Simulation summary

Calculations on a Zn atom (bonded to 6 O; to 5 O without the defect; 3.92 Å from the defect) at interstitial H (charge -1; as H on metal; nearest metals Zn at 1.7 Å, In at 2.0 Å, Zn at 2.7 Å, In at 2.8 Å and Zn at 2.9 Å) in a-InZnO (In:Zn = 1:2) with r2SCAN meta-GGA (remark: such values missed their lab check; a learned potential made the glass; usually not the lowest form at this charge; includes a lasting rearrangement of the glass; the sign means little, as η is near 1) yield a quadrupole coupling C_Q of ⁶⁷Zn of -10.6 MHz and a field-gradient asymmetry η of 0.90.